crystal & symmetry & case & theory & remark & result \\
\hline
gaseous Sn2(OiPr)2Cl2 in the saturated vapor over solid Sn2(OiPr)2Cl2 & - & molecular crystal in the P21/c structure, primitive cell of 2 formula units & r2SCAN+rVV10//rev-vdW-DF2 & the same calculation in rev-vdW-DF2 missed its lab check on differences between like compounds; melting and decomposition are ignored; the molecule's bonding changes as it leaves the crystal & molar fraction at a saturation vapour pressure of 1 Torr 1 \\
dried amorphous SiO2, with strained, exposed Si and 1.4 free OH per nm² & - & C atom (bonded to 3 H and Si; C-Si 1.86 Å; one of 2 alike) of intact adsorbed SiMe3(OEt), coverage 0.69 per nm² & r2SCAN+rVV10 & one small patch, and a learned potential made the glass; the surface is metastable, as it has a lower form & d_C-H 1.09 angstrom; Δz above the uppermost heavy atom of the adsorbate-free surface 2.2 angstrom \\
4H-carborundum & - & pair made of interstitial carbon and nitrogen in an interstitial position, 4H polytype, charge 0, spin 1/2, about C1 symmetry, nucleus: C with 1 N at 1.43 Å, 1 C at 1.50 Å and 2 Si at 1.84 to 1.85 Å, 1.5 Å from the atom with the most spin & r2SCAN on HSE06 geometries & this charge is never the stable one & spin density integrated over the atom's Voronoi cell 0.040 electrons \\
SiC on Al/Ir-terminated IrAl(110) & - & - & RPBE//rev-vdW-DF2 & the same calculation in rev-vdW-DF2 missed its lab check & formation energy E_f with respect to gaseous CH4, SiH4 and H2 2.39 eV \\
bond scission of adsorbed CH3CH2CH2CH that gives CH3CH2CH2C* and H* on rhodium (211) & - & - & rev-vdW-DF2 & - & dTS(C-H), breaking bond 1.38 angstrom; TS imaginary mode frequency with a frozen slab (absolute value) 230 cm^-1; transition-state net Bader charge of the adsorbate -0.19 e; ZPE(TS) − ZPE(reactant state) -0.11 eV \\
amorphous phase of In-Ga-Zn-O with 5:1:3 cation stoichiometry & - & In atom (bonded to 6 O; 2.84 Å from the defect) at an O vacancy holding two H (charge +2; as one H on metal and a hydroxyl; the missing O was bonded to 3 In and 1 Zn; nearest metals In at 2.1 Å, In at 2.1 Å, In at 2.6 Å, Zn at 2.7 Å and In at 3.6 Å) & r2SCAN & such values missed their lab check, which had only other elements; a learned potential made the glass; includes a lasting rearrangement of the glass & QCC C_Q for In-115 -194 MHz; asymmetry ηQ of the quadrupole coupling tensor 0.37 \\
aqueous Ti–N bond cleavage by HF and H3O⁺ in the Ti(OH)3-NH2 cluster model of an oxidized titanium nitride surface & - & microsolvated by 3 additional H2O, c(preassociated etchant) = 1 mol/L, entering ligand first adds to the metal center & ωB97M-V/SMD//B3LYP-D4 & this method missed its lab check; the metal has fewer neighbors than in many solids, so may react far more easily than its film; the metal may hold too few waters; ωB97M-V's barriers on metals are below measured ones & gas-phase ΔEel part of the activation Gibbs energy at 25 °C 54.8 kJ mol⁻¹; continuum solvation contribution to the Gibbs energy of activation at 25 °C -6.7 kJ mol⁻¹; contribution of the zero-point energy change to the free energy of activation at 25 °C -5.2 kJ mol⁻¹; thermal enthalpy contribution to ΔG‡ at 25 °C -1.1 kJ mol⁻¹; activation entropy term −TΔS‡ at 25 °C 1.5 kJ mol⁻¹ \\
free-standing (110) slab of tetragonal (P42/nmc) HfO2 with 6 cation layers & - & planes indexed using lattice constants 3.6, 3.6, 5.2 Å, surface oxygen replaced by NH, 1 on each face of the 26 Å² cell & r2SCAN+rVV10 & not checked against measurements; the film left that phase as it relaxed, and what it became depends on the search & Δd_1,2/d_bulk (cation layers counted from the surface, average of both surfaces) 2.8 %; Δd_2,3/d_bulk (cation layers counted from the surface, average of both surfaces) 3.5 %; Δd_3,4/d_bulk (cation layers counted from the surface, average of both surfaces) 3.3 % \\
dissociation of CH2CHC* into CH2* and CHC* on the Co/Si-terminated CoSi(100) surface precovered with 15.4 Si atoms per nm² & - & slab cell with a surface area of 1.17 nm² & harmonic transition-state theory on RPBE//rev-vdW-DF2 & the surface itself rearranges; the barrier may be too high, as the path starts above the reactants' lowest state & log10(k_rev/s⁻¹) at 300 °C, per site at unit coverages -9.7 \\
ScSi (scandium monosilicide) & Cmcm & Sc–vacancy pair on the Si sublattice & RPBE & not checked against measurements & binding energy of the complex (Si vacancy and Sc on Si's site, > 0 is attractive) 1.15 eV \\
NFBr + Br⁻ channel of DEA to gaseous NFBr2 & - & - & PBE0-D3(BJ)//ωB97X-D3(BJ) & not checked against measurements & thermochemical threshold Eth(0 K) -2.21 eV \\
bare Co(0001) substrate & - & ordered monolayer of the thiol C8H18S (R-SH → RS* + ½ H2, R = octyl), Γ = 3.81 molecules nm⁻², 1/cell & rev-vdW-DF2 & not checked against measurements & grafting energy per molecule from the vapour onto the ungrafted surface (favourable when negative) -2.32 eV; monolayer formation energy per unit area from the uncoated surface and the gas (negative if favourable) -8.8 eV/nm²; φ (uncoated substrate) 5.22 eV \\
gas-phase ion-pair formation e⁻ + NbF4(NHMe) → NbF3(NHMe)⁺ + F⁻ + e⁻ & - & - & ωB97M-V//ωB97X-D3(BJ) & not checked against measurements & thermochemical threshold Eth(0 K) 9.18 eV \\
gas-phase DEA reaction WOI2 + e⁻ → WI2⁻ + O & - & - & PBE0-D3(BJ)//ωB97X-D3(BJ) & not checked against measurements & thermochemical threshold Eth(0 K) 5.10 eV \\
clean Si(001)-2×1 & - & reaction SiH2Cl2(g) → SiHCl2* + H* (dissociative adsorption; SiHCl2 goes to the Ge atom and H to the Si atom) at the two atoms of one dimer (bare Si and bare Ge), 2.36 nm² cell & r2SCAN+rVV10 & - & ZPE correction to the activation barrier, relative to the adsorbed state -0.03 eV; ZPE correction to the apparent activation barrier, measured from the separated reactants -0.02 eV; change in zero-point energy on adsorption, before reaction 0.01 eV; ZPE contribution to the overall reaction energy, from the separated reactants to the product 0.02 eV \\
gaseous SbH(tBu) & - & name: (tert-butyl)hydridoantimony & ωB97M-V//ωB97X-D3(BJ) & not checked against measurements & adiabatic ionization potential with rearrangement of the cation 7.52 eV \\
amorphous InGaZnO4 of low density (5.24 g/cm³) & - & O atom (bonded to 1 In and 3 Zn; 3.15 Å from the defect) at interstitial H (charge -1; as a hydroxyl; nearest metals Zn at 2.4 Å, Ga at 2.6 Å, In at 2.6 Å, In at 2.7 Å and Ga at 2.9 Å) & r2SCAN & not checked against measurements; a learned potential made the glass; metals trap two of the electrons, and in HSE06 such forms are almost never as stable as charge +1; without the cell's charged background, about 0.2 eV higher per unit of positive charge; with the core hole its sign may differ & initial-state chemical shift of the O 1s binding energy from its mean in the defect-free film 0.00 eV; O 1s binding energy shift in the initial-state approximation, relative to the same atom without the defect 0.30 eV \\
clean tungsten (110) surface & - & reaction Hf(NMe2)4 → Hf(NMe2)3* + NMe2* (Hf(NMe2)4 = tetrakis(dimethylamido)hafnium) at a full inhibitor layer of diethyl sulfide (bound by Et2S → C2H5S* + C2H5*; 2.7 per nm²), less one molecule per cell,, cell footprint 1.48 nm², gas pressure set to 10 Pa & transition-state theory on optB88-vdW//r2SCAN+rVV10 & not checked against measurements; from a constrained structure, not a true saddle; the inhibitors move aside, over an unknown barrier; the top may be a constrained point on the way into the layer; with estimated vibrations & common logarithm of the forward reaction rate coefficient (per second, from the adsorbed state) at 250 °C 0.7 \\
the reaction C2H5* → C2H4* + H* on Si-terminated tetragonal MoSi2(112) & - & - & optB88-vdW//rev-vdW-DF2 & the same calculation in rev-vdW-DF2 missed its lab check & ETS − EIS, with the adsorbed reactant as initial state 1.83 eV \\
germanium dangling bond with three germanium neighbors after chlorine addition, close to the interface of HfO2 with Ge(001) & - & 0.6 Å from the bottom HfO2/Ge(001) interface (interface 2), on the Ge side & r2SCAN & one site in one model; shallow levels aren't counted; a lower structure may be missing; the passivant also bonds to other atoms; includes a wider rearrangement of the stack & stable charge state throughout the Ge band gap 0.00 e \\
the gas-phase dissociation ZrCpH3⁻ → ZrH3 + Cp⁻ & - & - & ωB97M-V//ωB97X-D3(BJ) & not checked against measurements & dissociation energy (T = 0 K) 3.57 eV \\
splitting of GeF3-OGe(OH)3 (GeO2 model cluster) at the Ge–O bond by H2O2 (its O–O bond remaining unbroken) under aqueous conditions & - & 3 added explicit waters, c(etchant) = 1 mol/L, along the associative path & PBE0-D3(BJ)/SMD//B3LYP-D4 & this method missed its lab check; no saddle was found, so a constrained structure stands in for it; in ωB97M-V/SMD it lies below a neighboring minimum, so is no barrier from that side & Gibbs free energy of the first transition state (Ge-O bond formation) relative to the separated reactants at 25 °C 21.0 kJ mol⁻¹ \\
Ge-adatom defect on free-standing monolayer GeS in the puckered phase & - & - & HSE06 & not checked against measurements & binding energy of the free neutral atom to the sheet (positive if bound) 2.10 eV \\
WC (tungsten monocarbide) & P-6m2 & free-standing (11-20) nanofilm (thickness 0.44 nm), thickness of 3 atomic planes & PBEsol + non-self-consistent spin-orbit coupling on rescaled r2SCAN geometries & functionals differ widely on its moments & DOS at EF 0.707 states/(eV atom) \\